r2SCAN+U predicts that BiNi2InO6 (space group R3) (at 600 K) has a frequency below which heat is carried (50%) of 57 cm-1 and a frequency below which heat is carried (90%) of 114 cm-1.

r2SCAN+rVV10 predicts that BaSr2Sb2 (space group P-3m1) (temp. 600 K) has a frequency below which heat is carried (50%) of 35 cm-1 and a frequency below which heat is carried (90%) of 75 cm-1.

r2SCAN+rVV10 gives Ag2CdGeTe4 (space group I-4) (temp. 300 K) a frequency below which heat is carried (50%) of 18 cm-1 and a frequency below which heat is carried (90%) of 73 cm-1.

DFT-r2SCAN gives LaSF (space group P6_3/mmc) (temp. 600 K) a frequency below which heat is carried (50%) of 82 cm-1 and a frequency below which heat is carried (90%) of 172 cm-1.

r2SCAN+U predicts that NiUO4 (space group Imma) (temp. 300 K) has a frequency below which heat is carried (50%) of 67 cm-1 and a frequency below which heat is carried (90%) of 251 cm-1.

DFT-r2SCAN predicts that Ba2InNbO6 (space group Fm-3m) (temp. 600 K) has a frequency below which heat is carried (50%) of 85 cm-1 and a frequency below which heat is carried (90%) of 247 cm-1.

DFT-r2SCAN gives Ca2PtAlO6 (space group P21/c) (at 600 K) a frequency below which heat is carried (50%) of 82 cm-1 and a frequency below which heat is carried (90%) of 182 cm-1.

r2SCAN+rVV10 predicts that PtTe2F (space group C2/m) (at 600 K) has a frequency below which heat is carried (50%) of 48 cm-1 and a frequency below which heat is carried (90%) of 84 cm-1.

DFT-r2SCAN gives Ca3LaP3 (space group P213) (at 600 K) a frequency below which heat is carried (50%) of 53 cm-1 and a frequency below which heat is carried (90%) of 191 cm-1.

DFT-r2SCAN predicts that SrSb2O6 (space group P63/mcm) (at 600 K) has a frequency below which heat is carried (50%) of 68 cm-1 and a frequency below which heat is carried (90%) of 279 cm-1.

DFT-r2SCAN predicts that MgSO4 (space group Cmcm) (temp. 300 K) has a frequency below which heat is carried (50%) of 119 cm-1 and a frequency below which heat is carried (90%) of 226 cm-1.

r2SCAN+rVV10 gives Cr4GeTe8 (space group F-43m) (temp. 600 K) a frequency below which heat is carried (50%) of 31 cm-1 and a frequency below which heat is carried (90%) of 65 cm-1.